Formula & Space group & Case & Functional & Remark & Result \\
\hline
gas-phase dissociation OtBu⁻ → tBu⁻ + O & - & parent molecule: tert-butoxyl radical & ωB97M-V//ωB97X-D3(BJ) & not checked against measurements & dissociation energy at 0 K 5.89 eV \\
interstitial H in a stack of monoclinic HfO2(010) between Mo(110) electrodes with 5.6 more O per nm² & - & 3.3 Å inside the electrode from interface 1, 9.4×10¹³ per cm² & LAK & one site in one model; not checked against measurements & formation energy at the electrode's Fermi level (against H2 molecules) 0.49 eV \\
theta-Al2O3 & C2/m & vacancy of Al, charge -2, spin 1/2, on the Al site with 4 O at a mean 1.77 Å, about Cs symmetry & HSE06 & - & net spin on all the Al atoms -0.01 electrons; net spin on all the O atoms 1.01 electrons \\
Ag & Fm-3m & jump of one solute Sn atom into a neighboring Ag vacancy, 2.9 Å jump with fractional vector 0, 0.5, 0.5 & r2SCAN & not checked against measurements & energy barrier 0.46 eV \\